DFT results

At the HSE06-D3(BJ) on r2SCAN+rVV10 geometries level, a single H2S molecule on free-standing monolayer hexagonal BN with a ten-atom hole made of two fused rings, each of the 8 atoms at its rim capped by one H (two-sided asymmetry of the relaxed defect, with one side defined as upper) (remark: r2SCAN+rVV10 missed its lab check on the few such cases measured) shows an adsorption energy in the physisorption well on the upper side, negative if bound of -0.237 eV.
At the PBEsol on rescaled r2SCAN geometries level, the Mn_Cu–Ru_Cu defect pair in Cu (copper) (Fm-3m, no. 225) (supercell with 108 lattice sites) (remark: the same calculation in r2SCAN missed its lab check on indium's pairs in Cu and Ag) shows a binding energy (most stable structure identified, positive for attraction and negative for repulsion) of 0.281 eV.